Computed values

DD-RSH-CAM with spin-orbit coupling run on hexagonal GaBa3N3 (space group P6_3/m) finished: calculated band gap = 1.4 eV
DFT (r2SCAN) run on ScCoPtGa (space group F-43m) finished: shear modulus = 63 GPa, Young's modulus = 165 GPa